First-principles data

[r²SCAN] near-interface V_Si in a SiO₂/Si₀.₇₅Ge₀.₂₅(110) stack (Si₀.₇₅Ge₀.₂₅ strained to Si), 2.6 Å into Si₀.₇₅Ge₀.₂₅ from interface 2, local environment 2 Ge + 2 Si (remark: one site in one model; shallow levels aren't counted; includes a wider rearrangement of the stack): energetically favoured charge state with EF at the top of the Si₀.₇₅Ge₀.₂₅ valence band = 0.00 e, equilibrium charge state with EF at the conduction band edge of Si₀.₇₅Ge₀.₂₅ = -1 e